1. quartz (silica) (P3221), Hg-for-Si substitution, charge +1, spin 3/2, about C1 symmetry, nucleus: O with 1 Si at 1.67 Å, with the most spin, mean of 2 alike: DFT-HSE06 (remark: a lower, rearranged state exists; the ground state is unsure) net p spin on the atom (in its PAW sphere) 0.710 electrons
2. monoclinic HfO2 (P21/c), Sc on Hf's site next to Ti on Hf's site, charge 0, spin 1/2, about C1 symmetry, nucleus: O with 3 Hf at 2.03 to 2.16 Å, 2.85 Å from the atom with the most spin: DFT-HSE06 (remark: a lower, rearranged state exists) net p spin on the atom (in its PAW sphere) 0.032 electrons
3. α-Al2O3 (R-3c), Ca on Al's site next to interstitial Cu, charge +1, spin 1/2, about C1 symmetry, nucleus: O with 1 Cu at 1.86 Å, 3 Al at 1.87 to 2.08 Å and 1 Ca at 2.31 Å, 1.86 Å from the atom with the most spin: DFT-HSE06 net p spin on the atom (in its PAW sphere) 0.089 electrons
4. wurtzite zinc oxide, vacancy on the O sublattice paired with a S-for-O substitution, charge +1, spin 1/2, about Cs symmetry, nucleus: O with 4 Zn at 1.93 to 1.99 Å, 3.49 Å from the atom with the most spin, mean of 2 alike: DFT-HSE06 (remark: this charge is never the stable one) net p spin on the atom (in its PAW sphere) 0.026 electrons
5. HfZrO4 (Pc), La on Zr's site next to Sc on Hf's site, polar orthorhombic phase, Hf and Zr in alternate (001) planes, charge -1, spin 1/2, about C1 symmetry, nucleus: O with 1 Zr at 2.11 Å, 2 Hf at 2.13 to 2.25 Å and 1 La at 2.46 Å, 4.68 Å from the atom with the most spin: DFT-HSE06 (remark: this charge is never the stable one) net p spin on the atom (in its PAW sphere) 0.012 electrons
6. wurtzite aluminum nitride (P63mc), C-for-N substitution paired with a Be-for-Al substitution, charge +1, spin 1/2, about Cs symmetry, nucleus: Be with 3 N at 1.68 to 1.71 Å and 1 C at 1.85 Å, part of the defect, 1.85 Å from the atom with the most spin: DFT-HSE06 (remark: this charge is never the stable one) net p spin on the atom (in its PAW sphere) -0.004 electrons
7. wurtzite gallium nitride, Nb-for-Ga substitution, charge +1, spin 1/2, about C1 symmetry, nucleus: N with 3 Ga at 1.97 to 1.98 Å and 1 Nb at 2.05 Å, 2.05 Å from the atom with the most spin: DFT-HSE06 net p spin on the atom (in its PAW sphere) 0.005 electrons
8. rutile germania (P42/mnm), F-for-O substitution paired with an As-for-Ge substitution, charge +1, spin 1/2, about Cs symmetry, nucleus: O with 2 Ge at 1.86 to 1.93 Å and 1 As at 1.90 Å, 1.9 Å from the atom with the most spin: DFT-HSE06 (remark: this charge is never the stable one) net p spin on the atom (in its PAW sphere) 0.094 electrons
9. anatase (titanium dioxide), H interstitial defect paired with an Y-for-Ti substitution, charge +1, spin 1/2, about Cs symmetry, nucleus: O with 2 Ti at 2.13 Å and 1 Y at 2.34 Å, with the most spin: DFT-HSE06 (remark: a lower, rearranged state exists) net p spin on the atom (in its PAW sphere) 0.710 electrons
10. bixbyite indium(III) oxide, Os-for-In substitution, charge +3, spin 1, on the In site with 6 O at a mean 2.19 Å, about C2 symmetry, nucleus: O with 1 Os at 1.85 Å and 3 In at 2.38 to 2.44 Å, 1.85 Å from the atom with the most spin, mean of 2 alike: DFT-HSE06 net p spin on the atom (in its PAW sphere) 0.074 electrons
11. beta-Ga2O3 (C2/m), Hf on Ga's site next to interstitial O, charge 0, spin 1/2, on the Ga site with 6 O at a mean 2.00 Å, about C1 symmetry, nucleus: O with 3 Ga at 1.81 to 1.96 Å, 4.41 Å from the atom with the most spin: DFT-HSE06 (remark: this charge is never the stable one) net p spin on the atom (in its PAW sphere) 0.020 electrons
12. tetragonal SrTiO3 (I4/mcm), Os on Ti's site, charge 0, spin 1, about C1 symmetry, nucleus: O with 1 Os at 1.94 Å, 1 Ti at 2.00 Å and 3 Sr at 2.68 to 2.78 Å, 1.94 Å from the atom with the most spin: DFT-HSE06 (remark: some of the distortion may be the host's own) net p spin on the atom (in its PAW sphere) 0.102 electrons
13. IGZO (P2/m), Ir-for-Ga substitution, Ga and Zn ordered in rows, charge 0, spin 1, about Cs symmetry, nucleus: O with 2 Zn at 1.96 Å, 1 Ga at 2.04 Å and 1 Ir at 2.10 Å, 2.1 Å from the atom with the most spin: DFT-HSE06 net p spin on the atom (in its PAW sphere) 0.151 electrons
14. monoclinic zirconium dioxide (P21/c), Sc-for-Zr substitution paired with a Ga-for-Zr substitution, charge -1, spin 1/2, about C1 symmetry, nucleus: O with 1 Ga at 2.11 Å, 1 Zr at 2.28 Å and 1 Sc at 2.29 Å, with the most spin: DFT-HSE06 (remark: this charge is never the stable one) net p spin on the atom (in its PAW sphere) 0.712 electrons
15. c-boron nitride, Cr-for-B substitution, charge -2, spin 5/2, about Td symmetry, nucleus: N with 3 B at 1.48 Å and 1 Cr at 1.88 Å, 1.88 Å from the atom with the most spin, mean of 4 alike: DFT-HSE06 net p spin on the atom (in its PAW sphere) 0.002 electrons
16. β-Si3N4 (P63/m), B on Si's site next to Mg on Si's site, charge 0, spin 1/2, about C1 symmetry, nucleus: N with 2 Si at 1.63 to 1.66 Å and 1 Mg at 1.95 Å, 2.63 Å from the atom with the most spin: DFT-HSE06 net p spin on the atom (in its PAW sphere) 0.031 electrons
17. periclase (magnesium oxide), vacancy on the Mg sublattice paired with a Na-for-Mg substitution, charge +1, spin 2, about C2v symmetry, nucleus: O with 6 Mg at 2.07 to 2.14 Å, 5.01 Å from the atom with the most spin, mean of 4 alike: DFT-HSE06 net p spin on the atom (in its PAW sphere) 0.028 electrons
18. hexagonal La2O3 (P-3m1), Si on La's site next to a vacancy of O, charge +2, spin 1/2, on the O site with 6 La at a mean 2.73 Å, about Cs symmetry, nucleus: O with 1 Si at 1.65 Å and 3 La at 2.65 to 2.84 Å, 5.35 Å from the atom with the most spin, mean of 2 alike: DFT-HSE06 net p spin on the atom (in its PAW sphere) 0.005 electrons
19. hafnium silicate (I41/amd), N-for-O substitution paired with a N-for-O substitution, charge +1, spin 1/2, about C1 symmetry, nucleus: N with 1 N at 1.37 Å, 1 Si at 1.78 Å and 1 Hf at 2.14 Å, part of the defect and with the most spin: DFT-HSE06 (remark: a lower, rearranged state exists) net p spin on the atom (in its PAW sphere) 0.400 electrons